First-principles data

Compound & Space group & Case & Method & Largest displacement magnitude among host-lattice atoms [Å] \\
\hline
lanthanum manganese zinc nitride (La$_2$MnZnN) & P4/mmm, tetragonal & neutral La vacancy, 30-atom cell & DFT-r2SCAN & 0.126 \\
thorium sulfide (ThS$_2$) & Fm-3m, cubic & neutral Th self-interstitial, 48-atom cell & DFT-r2SCAN & 0.144 \\
lithium vanadium oxide (LiV$_3$O$_8$) & P2$_1$/m, monoclinic & neutral O self-interstitial, 48-atom cell & DFT-r2SCAN & 0.699 \\
Ba3LaRu2O9 & P63/mmc & neutral O interstitial, 30-atom cell & DFT-r2SCAN & 0.438 \\
BaYCo4P4 & P4/mmm & neutral N interstitial, 40-atom cell & DFT-r2SCAN & 0.164 \\
Ag-Cu-In compound AgCuIn$_4$ & Cccm, orthorhombic & neutral Cu self-interstitial, 36-atom cell & DFT-r2SCAN & 0.740 \\
RhPO$_5$ & C2/c, monoclinic & neutral P self-interstitial, 28-atom cell & DFT-r2SCAN & 0.899 \\
Pt-Pd-Cu compound PtPd$_{14}$Cu & Amm2, orthorhombic & neutral interstitial O atom, 48-atom cell & DFT-r2SCAN & 0.190 \\
ZrTi2Fe3 & P4/mmm & neutral Fe vacancy (next to 6 Fe, 4 Ti and 4 Zr), 54-atom cell & DFT-r2SCAN & 0.062 \\
Sr$_2$YAsO$_6$ & R-3, rhombohedral & neutral interstitial Li atom, 30-atom cell & DFT-r2SCAN & 0.422 \\
CuSO$_3$ & C2/m, monoclinic & neutral Cu self-interstitial, 30-atom cell & rVV10 & 0.226 \\
W-Pt-Cu compound WPt$_2$Cu & P4/mmm, tetragonal & neutral interstitial O atom, 32-atom cell & DFT-r2SCAN & 0.231 \\